- Ti4GaN2 (space group Cmcm, no. 63), Cd on the Ga site, 1 in every 6 substituted: DFT-PBEsol mean density of states in a window of roughly ±0.4 eV centred on E_F 0.458 states/eV per atom
- Ba2AlSbO6 (space group Fm-3m), Cd substituting for Al, 1 in 4: DFT (LDA) calculated max. energy gap near E_F 1.537 eV, calculated E_gap (HOMO-LUMO) 0.000 eV
- CoAlCl6, Rh substituting for Co in a sheet, 1 in 4: DFT (LDA) (remark: doubtful: it includes the strain energy of another functional's geometry) energy of substitution -0.17 eV
- MgYPd(001) surface (space group Pnma, no. 62), 8.6 Å thick: DFT-PBEsol surface energy σ 1.25 J/m^2